DFT results

When the reaction RuO4 → RuO3* + O* at a full inhibitor layer of hexanethiol (bound by HexSH → C6H13S* + ½ H2; 5.7 per nm²) on bare Ru(0001) slab (1.57 nm² cell) is calculated with optB88-vdW//r2SCAN+rVV10 (remark: not checked against measurements; other bonds change too; the inhibitors move aside, over an unknown barrier; the top may be a constrained point on the way into the layer), the saddle-point energy relative to the isolated reactants is 0.13 eV and the change in transition-state energy due to the inhibitor (inhibited − uninhibited, most favorable site on each) is 4.69 eV.
When gaseous IrOCl4 (name: tetrachlorooxoiridium) is calculated with ωB97X-D3(BJ), the Ir Hirshfeld charge is 0.53 e, the O Hirshfeld charge is -0.09 e, the min. signed Hirshfeld charge on one Cl atom is -0.20 e, the most positive Hirshfeld charge on a single Cl atom is -0.02 e, the spin population (Hirshfeld) of the iridium atom is 0.44 and the spin population (Hirshfeld) of the oxygen atom is 0.47.
We ran PBEsol ΔSCF on r2SCAN+rVV10 geometries on a surface Hf atom (bonded to 6 O, and to S of the adsorbate; 1.0 Å below the adsorbate-free surface's top heavy atom) beside reacted EtSH (split into C2H5S (on Hf) and H (on O)) on clean (001)-oriented monoclinic HfO2 surface (coverage 0.95 per nm²) (remark: its lab check passed, but had no case like this; the surface is metastable, as it has a lower form; other products may be lower; less sure for a transition metal in a compound) and found that its Hf 4f7/2 BE shift from the substrate signal is 0.15 eV.
We ran DFT-LDA on the AbC AcB structure of the antiparallel (AP) bilayer with PtSe2 above SnS2 (sites lettered from the bottom, anions in capitals, strained to a common lattice) (remark: not checked against measurements) and found that its calculated bandgap is 0.5 eV.
When tetragonal (P42/nmc) HfO2:Ba with Ba at a cation-site fraction of 3.12% and compensating V_O at an O-site fraction of 1.56% (clamped to the polar phase's (111) plane at +2% biaxial strain, in its own lowest orientation, one quasi-random Hf31BaO63 cell) is calculated with r2SCAN+rVV10 (remark: the tetragonal cell is distorted, and is tetragonal only on average), the average transverse effective charge Z*_T of Ba is 2.78 e, the average transverse effective charge Z*_T of Hf is 5.22 e and the average transverse effective charge Z*_T of O is -2.61 e.
We ran r2SCAN + Boltzmann transport on ScCu2 in I4/mmm (remark: this method missed its lab check) and found that its a-axis phonon-limited resistivity at 673 K is 27.7 μΩ-cm, its ρ_ph along the c axis at 673 K is 35.0 μΩ-cm and its directionally averaged electron-phonon resistivity at 673 K is 29.8 μΩ-cm.
When the reaction Si3H8(g) + H* → Si2H5* + SiH4(g) (exchange with a surface group; the molecule's Si atom gives one of its own H atoms to the leaving group, and takes the surface's) at a surface Ge atom next to Si on Si(001)-2x1:H (2.36 nm² cell) is calculated with transition-state theory on ωB97M-V//r2SCAN+rVV10 with a CCSD(T) cluster correction (remark: not checked against measurements), the log10 r (r in s⁻¹ per free site), from the gas phase at 1 Torr and 400 °C is -9.2, the log10 r (r in s⁻¹ per free site), from the gas phase at 1 Torr and 600 °C is -6.7, the log10 r (r in s⁻¹ per free site), from the gas phase at 1 Torr and 800 °C is -5.1, the log10 r (r in s⁻¹ per free site), from the gas phase at 1 Torr and 1000 °C is -4.0, the log10 of the surface reaction rate constant in s⁻¹, starting from the adsorbed state, at 400 °C is -1.4 and the log10 of the surface reaction rate constant in s⁻¹, starting from the adsorbed state, at 600 °C is 1.9.
We ran rev-vdW-DF2 on the cyclo-CH2CH2CH2CHCH adsorption structure on Mo(321) (remark: this method missed its lab check on binding energies) and found that its harmonic Gibbs free energy of adsorption at 10 Pa and 200 °C is -0.60 eV, its harmonic Gibbs free energy of adsorption at 10 Pa and 300 °C is -0.33 eV and its harmonic Gibbs free energy of adsorption at 10 Pa and 400 °C is -0.07 eV.